First-principles data

Crystal, Case, Functional, Remark, Harmonic wavenumber of the band's lowest mode [cm-1], Harmonic wavenumber of the band's highest mode [cm-1]
α-cristobalite SiO2(101) with 4.9 single silanols per nm², "band of the O-H stretch of weakly hydrogen-bonded OH bonded to Si (2 modes per cell) at the reacting site before the step O-HfCl3* + H2O2 → O-HfCl2(OOH)* + HCl (earlier: HfCl4 binds at O-H and loses Cl as HCl), 1.6 nm² cell", r2SCAN+rVV10, such values missed their lab check in r2SCAN+rVV10, 3776, 3783